Simulation summary

formula & symmetry & method & remark & result \\
\hline
VBa2Se5 & Cm & r²SCAN+rVV10 & metallic, and in good metals electrons carry most of the heat & bulk over shear modulus 2.19; longitudinal sound speed 3.33 km/s; transverse sound speed 1.77 km/s; mean sound speed 1.98 km/s; Debye temperature 190 K; minimum lattice thermal conductivity 0.40 W/(m K) \\
La2Rh3Si5 & Ibam & DFT-r2SCAN & - & nearest neighbours (Rh–Si) 2.44 Å; nearest neighbours (La–Si) 3.07 Å \\
TiUNa2N4 & P2/m & DFT-r2SCAN & - & calculated least direct gap 1.08 eV; calculated band gap with spin-orbit coupling 0.50 eV \\
Cu2Ba2TeSeF2 & P4mm & DFT-r2SCAN & - & distance to the next valence band 0.00 eV \\
C20H20Cl2N2O4 & P-1 & r²SCAN+rVV10 & - & elastic constant (C45) -1.0 GPa; elastic constant (C46) 0.6 GPa; elastic constant (C56) 1.9 GPa \\
Pt3Nb2S8 & Pbam & DFT-r2SCAN & - & volume 20.6 Å³/atom \\
FeSr2O4 & P2_1/c & r²SCAN+U & - & net moment 0.00 μB/atom \\
Cs2InVI6 & C2/m & r²SCAN+U+rVV10 shifted to the HSE06 gap & - & calculated onset above band gap 0.05 eV; onset of direct absorption at 10 per μm 1.40 eV; direct absorption at 589 nm 12 per μm; efficiency of an ideal solar cell 0.5 μm thick by direct absorption 26.5 % \\
C7H12N2O3 & P-1 & r²SCAN+rVV10 & - & elastic constant (C45) -0.6 GPa; elastic constant (C46) 1.3 GPa; elastic constant (C56) 0.0 GPa \\
ordered Cs0.5Rb0.5Po2 & P4/mmm & r²SCAN+rVV10 & - & colour CIELAB (L*) 87; colour CIELAB (a*) 0.00; colour CIELAB (b*) 1; colour CIELAB (C*) 1 \\
Fe14MoGe & Cmmm & DFT-r2SCAN & - & resistivity times mean free path along worst axis 23.5 ×10⁻¹⁶ Ω m²; spin polarisation of current 37 % \\
ZnLa2Se4 & Fd-3m & r²SCAN+rVV10 & - & energy of formation -1.73 eV/atom \\